Computed values

Within RPBE//rev-vdW-DF2, SiH2Cl2 on Si-terminated C54 TiSi2(111) with a preadsorbed bromine density of 8.8 × 10¹⁴ atoms/cm² (1.36 nm² surface supercell) (remark: the same calculation in rev-vdW-DF2 missed its lab check on clean surfaces; the surface itself rearranges; the layer rearranges into a lower form than its reference; an adsorbed state may be short-lived; the search may have missed a lower arrangement of the layer; may include a further rebuilding of the surface; the layer is metastable; it binds differently on the clean surface) is found to have a coverage-induced change in adsorption energy from the clean surface (positive if weaker) of -0.21 eV.
Within PBEsol on HSE06 geometries, a vacancy of C next to a vacancy of Si in 4H-SiC (P63mc) (4H polytype, charge +1, spin 3/2, on the hexagonal site of C and the hexagonal site of Si, about C3v symmetry, nucleus: C with 4 Si at 1.88 to 1.89 Å, 2.91 Å from the atom with the most spin, mean of 3 alike) (remark: a state with opposed spins is lower; not HSE06's ground state; not a gapped ground state in this method) is found to have a carbon-13 contact hyperfine coupling of 4.54 MHz, an axial component b of the carbon-13 hyperfine tensor (A∥ = a + 2b) of 1.79 MHz and a N↑ − N↓ in the atom's Voronoi cell of 0.050 electrons.
Cu_{i} in alpha-Al2O3 (R-3c, No. 167) (charge 0, spin 1/2, about C1 symmetry, nucleus: O with 4 Al at 1.87 to 2.00 Å, 1.89 Å from the atom with the most spin) was studied in r2SCAN on HSE06 geometries (remark: this charge is never the stable one), where its e²qQ/h for ¹⁷O equals 2.72 MHz and its N↑ − N↓ in the atom's Voronoi cell equals 0.015 electrons.
H2O2-mediated Al–O bond scission in the Al2O3 model cluster AlF2(H2O)-OAl(OH)2(H2O) in water without cleavage of the etchant's O–O bond (3 additional explicit H₂O, etchant at 1 mol L⁻¹, path starting with binding of the new group at the metal center) was studied in r2SCAN-D4/SMD//B3LYP-D4 (remark: this method missed its lab check; the change with temperature is unreliable; the metal has fewer neighbors than in many solids, so may react far more easily than its film; the metal may hold too few waters; ωB97M-V's barriers on metals are below measured ones; forms with a further bridge, which can be much lower, were left out), where its log10 of the pseudo-first-order Eyring rate constant per bond in s⁻¹ at 80 °C and 1 mol/L etchant equals 5.5.
A C atom (in CH2; bonded to 2 H, and to O and Si of the surface) of reacted CH2 (turned into CH3O (with OH from the slab, on Si)) on (0001) surface of α-quartz (SiO2) with 9.7 geminal silanol groups per nm² (coverage 0.70 × 10¹⁴ cm⁻²) was studied in r2SCAN+rVV10 (remark: other products may be lower), where its d(C–H) equals 1.10 Å, its C–O bond length to the surface equals 1.43 Å, its C–Si bond length to the surface equals 1.87 Å and its vertical position with respect to the top non-H surface atom prior to adsorption equals 0.7 Å.
Within HSE06 (partly with r2SCAN force constants) + T-matrix and Boltzmann transport, Si on Ga's site in alpha-Ga2O3 (R-3c) (charge +1, no free-carrier scattering, 1e20 defects/cm³) (remark: the same calculation in r2SCAN missed its lab check on dopants that give free carriers; the defect's scattering is probably a little low) is found to have an in-plane (⊥ c) lattice thermal conductivity at 300 K of 13.4 W/m·K and a c-axis lattice thermal conductivity κL at 300 K of 14.7 W/m·K.
tetragonal (P42/nmc) ZrO2 with Sr on 3.12% of the cation sites and compensating vacancies on 1.56% of the O sites (clamped to the polar phase's (001) plane at -2% biaxial strain, in its own lowest orientation, one quasi-random Zr31SrO63 cell) was studied in r2SCAN+rVV10, where its crystal density equals 6.067 g/cm3 and its effective frequency of the polar lattice vibrations equals 209 cm-1.
Within DFT (r2SCAN), an O atom (bonded to 1 In and 2 Zn; 2.75 Å from the defect) at interstitial H (charge +1; as a hydroxyl; nearest metals Ga at 2.5 Å, Zn at 2.5 Å, Zn at 2.6 Å, Zn at 2.7 Å and In at 2.8 Å) in amorphous In-Ga-Zn oxide (In:Ga:Zn = 1:1:4) (remark: not checked against measurements; a learned potential made the glass; without the cell's charged background, about 0.2 eV higher per unit of positive charge; with the core hole its sign may differ) is found to have an initial-state oxygen 1s core-electron binding energy minus its mean value in the film without defects of -0.97 eV and an initial-state oxygen 1s core-electron binding energy minus that of the same atom without the defect of -0.02 eV.
aqueous [Ta(SO4)2(OH)(H2O)3] (dodecahedral, singlet, ligand bound by 4 sulfuryl O; ligand, in any protonation state: sulfate) was studied in ωB97M-V/SMD//B3LYP-D4 with no outer waters, where its HOMO energy equals -10.852 eV, its LUMO level (possibly a diffuse orbital) equals 0.068 eV, its ΔE_solv (continuum model) equals -407.1 kJ mol⁻¹ and its total dipole moment equals 29.68 D.
Within HSE06-D3//r2SCAN+rVV10, Ta(NMe2)5 adsorbed on bare bixbyite Y2O3(111) (coverage 0.52 per nm², intact) (remark: not checked against measurements) is found to have an Ead (negative values indicate attraction to the surface) of -2.66 eV.
the surface reaction cyclo[C(CH2CH3)CH2CH2CH2CH](ads) → cyclo[C(CH2CH3)CH2CH2CHCH](ads) + H(ads) on IrSi(011) (Si termination, b < a < c setting) was studied in rev-vdW-DF2 (remark: this method missed its lab check), where its activation energy (Ea) relative to the adsorbed reactant state equals 0.72 eV and its TS energy vs. gas-phase reactant equals -0.52 eV.
The reaction Mo(cht)(CO)3 → Mo(cht)(CO)2* + CO (Mo(cht)(CO)3 = tricarbonyl(cycloheptatriene)molybdenum) at a full inhibitor layer of acetylacetone (enol) (bound by Hacac + NH2* → C5H7O2* + NH3; 3.4 per nm²), less one molecule per cell, on amorphous Si3N4 with 4.3 NH2 and 4.3 NH per nm² (1.16 nm² cell) was studied in HSE06-D3(BJ)//r2SCAN+rVV10 (remark: not checked against measurements; its edge-sharing tetrahedra may be unusually reactive; one patch of a glass that a learned potential made; the separated products may be too high; the slab has a lower form), where its reaction energy including product desorption, relative to the separated reactants equals 1.91 eV.
Ni3Si (Pm-3m, No. 221) was studied in PBEsol + Boltzmann transport with electron-phonon scattering (remark: the same calculation in r2SCAN missed its lab check), where its phonon contribution to the electrical resistivity at 295 K equals 34.7 μΩ cm and its phonon-limited electron mean free path at 295 K, calculated as ρλ divided by the phonon-limited resistivity equals 7.56 nm.
Within transition-state theory on r2SCAN+rVV10, the reaction SiH2Cl2(g) → SiHCl2* + H* (dissociative adsorption) at two neighbouring atoms of a step's edge (bare Si and bare Si) on otherwise H-covered Si(001)-2×1 with unrebonded SB steps (4.73 nm² cell) (remark: this method missed its lab check on barriers; a spin crossing wasn't calculated) is found to have a log10 of the rate coefficient in s⁻¹ for crossing the barrier out of the adsorbed state at 800 °C of 10.7 and a log10 of the rate coefficient in s⁻¹ for crossing the barrier out of the adsorbed state at 1000 °C of 10.9.
the gas-phase ion-pair formation e⁻ + iBu → C3H6⁺ + CH3⁻ + e⁻ (parent molecule: isobutyl radical) was studied in ωB97M-V//ωB97X-D3(BJ) (remark: not checked against measurements), where its thermodynamic threshold energy at 0 K equals 10.31 eV.
Within DD-RSH-CAM, B_{P} in ZB InP is found to have a full width at half maximum of the emission band at 300 K for electron capture at charge -1 of 0.26 eV.